RPBE predicts that Pt at the Σ3 (111)[1-10] symmetric tilt grain boundary in bcc Mo (one solute atom per 0.69 nm²) (remark: the same calculation in r2SCAN missed its lab check) has a lowest segregation energy, referenced to a substitutional site in bulk Mo (negative values favour segregation) of -1.33 eV.
RPBE predicts that Ar at the coincidence boundary between Mo (001) and TiN (001) (0.79 nm² of interface per solute atom, surface cell ratio 8:9, relative rotation 45°, residual TiN strain -0.7% / -0.7%) (remark: not checked against measurements; an idealized interface, with no sites tried inside the TiN) has a lowest segregation energy, referenced to a substitutional site in bulk Mo (negative values favour segregation) of -3.69 eV.